Crystal	Symmetry	Method	Remark	Result
Cu2SBr	I-42d	HSE06+D3	-	largest atomic moment 0.26 μB; magnetisation 0.15 T
cubic V6FeGa intermetallic	Pm-3, no. 200	r2SCAN	-	largest atomic moment 1.78 μB; magnetisation 0.08 T; size of the spin polarisation at Fermi level 3 %; lead of parallel spins over the best other order 41 meV per magnetic atom
Hf3Mn8Al	P3m1	r2SCAN	-	largest atomic moment 3.08 μB; magnetisation 0.00 T; size of the spin polarisation at Fermi level 0.00 %; lead of parallel spins over the best other order -228 meV per magnetic atom
orthorhombic FeCo2Sn3 intermetallic	Pmma, no. 51	r2SCAN	-	largest atomic moment 2.66 μB; magnetisation 0.00 T; size of the spin polarisation at Fermi level 0.00 %
monoclinic niobium telluride NbTe5	P2_1/m, no. 11	r²SCAN+D4	-	largest atomic moment 0.35 μB; magnetisation 0.01 T; size of the spin polarisation at Fermi level 1 %; lead of parallel spins over the best other order -8 meV per magnetic atom
monoclinic yttrium iron germanide Y3FeGe3	C2/m, no. 12	r2SCAN	-	largest atomic moment 2.59 μB; magnetisation 0.00 T; size of the spin polarisation at Fermi level 0.00 %; lead of parallel spins over the best other order -91 meV per magnetic atom
orthorhombic yttrium cobalt oxide Y3CoO6	Cmc2_1, no. 36	HSE06	the magnetic order is undecided	largest atomic moment 2.85 μB; magnetisation 0.35 T; lead of parallel spins over the best other order 1 meV per magnetic atom
rhombohedral yttrium tungsten oxide Y2W2O7	R3m, no. 160	r2SCAN	-	largest atomic moment 1.00 μB; magnetisation 0.00 T; lead of parallel spins over the best other order -14 meV per magnetic atom
monoclinic Y15NiGe16O56	Cm, no. 8	r2SCAN	the magnetic order is undecided	largest atomic moment 1.90 μB; magnetisation 0.04 T
monoclinic Fe5Si3O12	Cc, no. 9	r2SCAN	-	largest atomic moment 3.93 μB; magnetisation 0.00 T; lead of parallel spins over the best other order -7 meV per magnetic atom
hexagonal Nb2Fe3Al intermetallic	P6_3/mmc, no. 194	r2SCAN	-	largest atomic moment 2.29 μB; magnetisation 0.00 T; size of the spin polarisation at Fermi level 0.00 %; lead of parallel spins over the best other order -31 meV per magnetic atom
tetragonal Fe2Ir intermetallic	I4/mmm, no. 139	r2SCAN	-	largest atomic moment 3.13 μB; magnetisation 2.08 T; size of the spin polarisation at Fermi level 40 %; lead of parallel spins over the best other order 91 meV per magnetic atom
triclinic lithium chromium niobium oxide Li24CrNb7O28	P1, no. 1	r2SCAN	the magnetic order is undecided	largest atomic moment 2.33 μB; magnetisation 0.06 T; lead of parallel spins over the best other order 0.0 meV per magnetic atom
monoclinic scandium zirconium oxide Sc3ZrO	Cm, no. 8	r2SCAN	-	largest atomic moment 0.52 μB; magnetisation 0.00 T; size of the spin polarisation at Fermi level 0.00 %; lead of parallel spins over the best other order -21 meV per magnetic atom
tetragonal Mg4NiIn8Sn3As16	I-4m2, no. 119	r²SCAN+rVV10	-	largest atomic moment 0.89 μB; magnetisation 0.00 T; size of the spin polarisation at Fermi level 0.00 %; lead of parallel spins over the best other order -11 meV per magnetic atom
hexagonal tantalum manganese silicide Ta2Mn3Si	P6_3/mmc, no. 194	r2SCAN	-	largest atomic moment 2.00 μB; magnetisation 0.00 T; size of the spin polarisation at Fermi level 0.00 %; lead of parallel spins over the best other order -20 meV per magnetic atom
VFeAs2	Pbcn	r2SCAN	-	largest atomic moment 2.38 μB; magnetisation 0.00 T; size of the spin polarisation at Fermi level 0.00 %; lead of parallel spins over the best other order -47 meV per magnetic atom
monoclinic manganese palladium telluride MnPd8Te2	C2/m, no. 12	r2SCAN	-	largest atomic moment 4.25 μB; magnetisation 0.00 T; size of the spin polarisation at Fermi level 0.00 %; lead of parallel spins over the best other order -25 meV per magnetic atom
triclinic yttrium copper cobalt oxide Y24Cu7CoO48	P-1, no. 2	r²SCAN+U	the magnetic order is undecided	largest atomic moment 1.78 μB; magnetisation 0.02 T; lead of parallel spins over the best other order 0.0 meV per magnetic atom
monoclinic nickel vanadium telluride Ni2VTe3	P2_1/m, no. 11	r2SCAN	-	largest atomic moment 1.32 μB; magnetisation 0.00 T; size of the spin polarisation at Fermi level 0.00 %
Mn3CoSi	P213	r2SCAN	the magnetic order is undecided	largest atomic moment 3.57 μB; magnetisation 0.64 T; size of the spin polarisation at Fermi level 26 %; lead of parallel spins over the best other order -59 meV per magnetic atom
tetragonal strontium magnesium nickel oxide SrMg7Ni16O32	I-42m, no. 121	r²SCAN+U	-	largest atomic moment 1.00 μB; magnetisation 0.33 T; lead of parallel spins over the best other order 3 meV per magnetic atom
Zr5Bi	Cmmm	r2SCAN	-	largest atomic moment 0.14 μB; magnetisation 0.03 T; size of the spin polarisation at Fermi level 7 %; lead of parallel spins over the best other order 4 meV per magnetic atom
cubic scandium titanium oxide Sc3TiO6	Ia-3, no. 206	r²SCAN+rVV10	the magnetic order is undecided	largest atomic moment 0.67 μB; magnetisation 0.10 T; lead of parallel spins over the best other order 1 meV per magnetic atom